C14H10ClN3O4 in P-1 was studied in r²SCAN+rVV10, where its cell volume per atom equals 9.8 Å³/atom.
Na2CuSbS3 in P21/c was studied in r2SCAN, where its cell volume per atom equals 22.1 Å³/atom.
TlCuMn2Cl6 in C2/c was studied in r²SCAN+U+rVV10, where its cell volume per atom equals 26.6 Å³/atom.
NiRhCu in P21/m was studied in r2SCAN, where its cell volume per atom equals 12.1 Å³/atom.
Within r²SCAN+rVV10, C14H10Br2CuN4 in P21/c is found to have a cell volume per atom of 10.8 Å³/atom.
Within r²SCAN+rVV10, Rb2ReOCl5 in I4mm is found to have a cell volume per atom of 25.8 Å³/atom.
Sr3Ag2Ge4 in C2/m was studied in r2SCAN, where its cell volume per atom equals 25.6 Å³/atom.
Within r²SCAN+rVV10, Rb3Y2BiSe6 in C2/m is found to have a cell volume per atom of 30.7 Å³/atom.
Ti4GeSb7 in Pm was studied in r2SCAN, where its cell volume per atom equals 21.2 Å³/atom.
TaCo6Ga5 in Cmmm was studied in r2SCAN, where its cell volume per atom equals 12.2 Å³/atom.
Within r²SCAN+rVV10, HTeO3 in Pna21 is found to have a cell volume per atom of 11.4 Å³/atom.
CuRuO3F in P-1 was studied in r²SCAN+U, where its cell volume per atom equals 11.7 Å³/atom.